Computed values

At the HSE06 hybrid DFT level, a H–F defect pair (H_{i}–F_{O}) in cubic yttrium oxide (space group Ia-3) (ground-state configuration in each charge state) (remark: the supercell may bias an open shell's anisotropy; not checked against measurements) shows a min. slope of formation energy vs. (001) biaxial tensile strain across orientational variants of the defect, q = -1, EF = VBM of -74 meV/%, a largest (most positive) strain derivative of the formation energy among defect orientations, (001) biaxial tension, charge state -1, Fermi level at the valence band maximum of -46 meV/%, a rate of change of the formation energy with uniaxial-stress tensile strain along [110], q = -1, Fermi energy at the valence band edge, lowest value over orientations of -40 meV/% and a formation energy change per unit tensile strain under [110] uniaxial stress, highest value over orientations, q = -1, EF at the valence band maximum of 3 meV/%.
According to r²SCAN + Landauer transport, Si in fcc Rh (at the Σ3 (111)[1-10] coherent twin STGB) (dopant on Rh site, 1.33 dopant atoms/nm²) (remark: this method missed its lab check on pure metals' clean boundaries; may not be converged) has an additional specific resistance due to the solute of 0.0872 fΩ m², a specific resistance of 0.161 fΩ m², an average reflection probability R of 26.3 % and a Landauer conductance divided by cross-sectional area of 1.632 ×10¹⁵ S/m².
At the r²SCAN + transition-state theory with r²SCAN vibrations level, the Ti adatom on Si-terminated C49 TiSi2(021) (ideal cut) (remark: this method missed its lab check on pure metals' adatoms; uses lower magnetic states in which it wasn't relaxed; another, rearranged cut of this plane is lower; this ideal face wouldn't be stable in equilibrium) shows a log10 D_defect (cm²/s) at 300 °C, ∥ [100] of -13.4, a log10 of the surface mass-transport diffusivity δD (cm³/s) at 100 °C along [100], stoichiometric crystal of -46.8, a log10 of the surface mass-transport diffusivity δD (cm³/s) at 300 °C along [100], stoichiometric crystal of -33.8 and a log10 of the surface mass-transport diffusivity δD (cm³/s) at 400 °C along [100], stoichiometric crystal of -30.2.
According to r²SCAN-D4//ωB97X-D3(BJ), the gas-phase dissociative ionization e⁻ + IrCp(CO)(NMe3) → IrCp(CO) + NMe3⁺ + 2 e⁻ (remark: not checked against measurements; a ground state's spin is unsure) has a thermochemical onset at 0 K of 9.08 eV.